GaAlFe2K2H12 (C2, monoclinic) by PBEsol => CBM effective mass 1.31 m0
ordered MoS0.5Te1.5 (Pmn21, orthorhombic), sheet, layer number N = 1 by r2SCAN+rVV10 => CBM effective mass 0.61 m0
TiHf3S5Se3 (Cm, monoclinic) by HSEsol => CBM effective mass 0.65 m0
RbKCs2Te6 (Cm, monoclinic) by MGGAC => CBM effective mass 0.44 m0
Al4CdSb2As2Se (Pm, monoclinic) by PBEsol => CBM effective mass 0.11 m0
Sb2SnTe4Se (P1) by r2SCAN+D3(BJ) => CBM effective mass 0.52 m0
Bi5SbS4Te5 (Cm, monoclinic) by HISS+SOC (remark: doubtful: the gap is so narrow that the bands may be inverted) => CBM effective mass 0.13 m0
Mo3S2Se3Te (Cm, monoclinic), sheet, 2-layer slab by HISS => CBM effective mass 0.43 m0
In3Al2AgSe8 (P-4, tetragonal) by AK13 => CBM effective mass 0.41 m0
Zr2S3OI4 (P1) by LDA => CBM effective mass 1.64 m0
LiNaK2Te2 (P-4m2, tetragonal) by HSE06 => CBM effective mass 0.24 m0
Cu2MgSiS4 (I-42m, tetragonal) by MS1 => CBM effective mass 0.27 m0
Li2HPS4 (P1, triclinic) by PBEsol (remark: doubtful) => CBM effective mass 1.28 m0
Hg3PbSn2Ca3O6Cl6 (Cm, monoclinic) by WC => CBM effective mass 0.67 m0
PbAl2SnO6 (Amm2) by r²SCAN => CBM effective mass 0.61 m0
AlAuTi (F-43m, cubic) by HSE06 => CBM effective mass 0.59 m0
Al2In3As3Sb2 (Imm2, orthorhombic) by mBEEF => CBM effective mass 0.05 m0
ZrSr6O8 (Fm-3m, cubic) by rSCAN => CBM effective mass 0.53 m0
SbAsSe4 (Cm) by r²SCAN => CBM effective mass 0.30 m0
Zr3PbO7 (P21/m, monoclinic) by r²SCAN => CBM effective mass 1.03 m0
InBiSb2Se6 (Cm, monoclinic), sheet, layer number N = 1 by rVV10 => CBM effective mass 0.16 m0
ordered GeS0.5Te0.5 (Pmc21, orthorhombic) by LDA (remark: doubtful) => CBM effective mass 0.56 m0
Cs2H2SSe (P-1, triclinic) by PBEsol+SOC => CBM effective mass 0.36 m0
Hf2ZrS2Se4 (C2/m) by LDA (remark: doubtful) => CBM effective mass 0.46 m0
ordered Hg0.6Zn0.4Te (C2, monoclinic) by r2SCAN+D3(BJ) => CBM effective mass 0.03 m0
CuCs3FrBr3 (Amm2, orthorhombic) by PBEsol => CBM effective mass 0.56 m0
Bi3Ga2AlCs3H3 (R3, rhombohedral) by LDA (remark: doubtful: the gap is so narrow that the bands may be inverted) => CBM effective mass 0.02 m0
BiAcLi2RbSb (C2/m, monoclinic) by r²SCAN (remark: doubtful) => CBM effective mass 0.61 m0
Mg6S5Se (C222, orthorhombic) by PBEsol => CBM effective mass 0.24 m0
Cs2HgClBr3 (Immm) by LDA => CBM effective mass 0.56 m0
TiCdBaSe4 (P21/m, monoclinic) by PBEsol (remark: doubtful) => CBM effective mass 1.55 m0
Ba3Se2Po (P-3m1, trigonal) by r2SCAN+D3(BJ)-ATM => CBM effective mass 0.40 m0